Calculated properties

r²SCAN gives Al3Ca on amorphous HfO2 (remark: a learned potential made the glass; this method failed a lab check: effective work function on HfO₂) a gate electrode EWF of 3.23 eV.
r²SCAN+rVV10 gives monolayer SnS contacted by TaSe2 a W_ad (unrelaxed) of 0.391 J/m^2, an interlayer distance of 3.08 angstrom, a WF of the contact of 5.59 eV and a change in vacuum level upon adsorption of the 2D material of -0.657 eV.